DFT results

DFT-PBEsol gives HfZrSn2S8 (C2/m) (ε_biax = -2.4% in the (001) plane) an energy difference ΔE with respect to the unstrained lattice of 8.827 meV per atom and a mean biaxial stress (tension positive) of -2.566 GPa. vdW-DF3-opt1 gives Bi2Se (P-3m1) (under +1.5% shear between [11-20] and [1-100]) (remark: doubtful: the k-mesh, or the interpolation on it, may be too coarse) an energy difference ΔE with respect to the unstrained lattice of 0.618 meV per atom and a shear stress τ of 0.388 GPa. DFT (r2SCAN) predicts that TiGeO4 (I-4) (ε_biax = -0.75% in the (001) plane) has an energy difference ΔE with respect to the unstrained lattice of 0.132 meV per atom and a mean biaxial stress (tension positive) of -0.134 GPa. DFT (r2SCAN) gives chalcopyrite zinc silicon arsenide (ε_biax = -1.2% in the (110) plane) an energy difference ΔE with respect to the unstrained lattice of 3.401 meV per atom and a mean biaxial stress (tension positive) of -2.071 GPa.